Simulation summary

Within DFT (r2SCAN), Gd3Ni2 (C2/m, No. 12) (remark: metallic, and in good metals electrons carry most of the heat) is found to have a B/G of 2.92, a vl of 3.11 km/s, a shear wave velocity of 1.51 km/s, a vm of 1.69 km/s, a Debye temperature θD of 177 K and a minimal lattice thermal conductivity (k_min) of 0.42 W/mK.